1. Pr₂Sn₂O₅S₂ (I4/mmm): DFT-PBEsol volume per atom 17 Å^3/atom